DFT results

Compound, Symmetry, Theory, Result
Co3Ni5, P2/m, r2SCAN, second-largest principal plasma energy ħω_p as a fraction of the largest 0.95; solar absorptance of a flat surface 28 %; visible light transmittance of a film 10 nm thick 18 %; −Re(ε)/Im(ε) at a wavelength of 633 nm 0.45; optical reflectivity at a wavelength of 633 nm 66 %; 633 nm reflectivity contrast between light polarizations 2 points
monoclinic In₃Te₂Se₂, #12, r2SCAN+rVV10, second-largest principal plasma energy ħω_p as a fraction of the largest 0.97; solar absorptance of a flat surface 61 %; visible light transmittance of a film 10 nm thick 47 %; −Re(ε)/Im(ε) at a wavelength of 633 nm 0.00; optical reflectivity at a wavelength of 633 nm 33 %; 633 nm reflectivity contrast between light polarizations 5 points
Sr4PtCu3, Pmm2, r2SCAN, second-largest principal plasma energy ħω_p as a fraction of the largest 0.75; solar absorptance of a flat surface 44 %; visible light transmittance of a film 10 nm thick 42 %; −Re(ε)/Im(ε) at a wavelength of 633 nm 0.40; optical reflectivity at a wavelength of 633 nm 55 %; 633 nm reflectivity contrast between light polarizations 20 points
monoclinic Pt₃Si, -, r2SCAN, second-largest principal plasma energy ħω_p as a fraction of the largest 0.91; solar absorptance of a flat surface 43 %; visible light transmittance of a film 10 nm thick 18 %; −Re(ε)/Im(ε) at a wavelength of 633 nm 0.00; optical reflectivity at a wavelength of 633 nm 56 %; 633 nm reflectivity contrast between light polarizations 9 points
rhombohedral Ni₂LaSi, #166, r2SCAN, second-largest principal plasma energy ħω_p as a fraction of the largest 1; solar absorptance of a flat surface 40 %; visible light transmittance of a film 10 nm thick 33 %; −Re(ε)/Im(ε) at a wavelength of 633 nm 0.44; optical reflectivity at a wavelength of 633 nm 60 %; 633 nm reflectivity contrast between light polarizations 10 points
ScOsGe, P-62m, r2SCAN, second-largest principal plasma energy ħω_p as a fraction of the largest 0.19; solar absorptance of a flat surface 49 %; visible light transmittance of a film 10 nm thick 22 %; −Re(ε)/Im(ε) at a wavelength of 633 nm 0.00; optical reflectivity at a wavelength of 633 nm 53 %; 633 nm reflectivity contrast between light polarizations 1 points
ZrNb3C4, R-3m, r2SCAN, second-largest principal plasma energy ħω_p as a fraction of the largest 1; solar absorptance of a flat surface 43 %; visible light transmittance of a film 200 nm thick 0.00 %; −Re(ε)/Im(ε) at a wavelength of 555 nm 0.00; optical reflectivity at a wavelength of 555 nm 34 %; 555 nm reflectivity contrast between light polarizations 5 points
B2 CaCd, Pm-3m, r2SCAN, second-largest principal plasma energy ħω_p as a fraction of the largest 1; solar absorptance of a flat surface 30 %; visible light transmittance of a film 200 nm thick 0.00 %; −Re(ε)/Im(ε) at a wavelength of 555 nm 0.22; optical reflectivity at a wavelength of 555 nm 51 %; 555 nm reflectivity contrast between light polarizations 0 points
tetragonal Pt₂Mn, #141, r2SCAN, second-largest principal plasma energy ħω_p as a fraction of the largest 1; solar absorptance of a flat surface 35 %; visible light transmittance of a film 10 nm thick 16 %; −Re(ε)/Im(ε) at a wavelength of 633 nm 0.11; optical reflectivity at a wavelength of 633 nm 61 %; 633 nm reflectivity contrast between light polarizations 12 points
orthorhombic SnCuCa, #44, r2SCAN, second-largest principal plasma energy ħω_p as a fraction of the largest 0.71; solar absorptance of a flat surface 49 %; visible light transmittance of a film 10 nm thick 22 %; −Re(ε)/Im(ε) at a wavelength of 250 nm 0.408; optical reflectivity at a wavelength of 250 nm 45 %; 250 nm reflectivity contrast between light polarizations 4 points